Simulation summary

When Co substituting for Al at the Σ5 (310)[001] symmetric tilt grain boundary in CsCl-type RhAl (substituting on the most compressed Al site, one solute atom per 0.84 nm²) is calculated with DFT (r2SCAN) (remark: not checked against measurements), the segregation energy relative to a substitutional site in bulk RhAl (negative = favorable segregation) is 0.40 eV.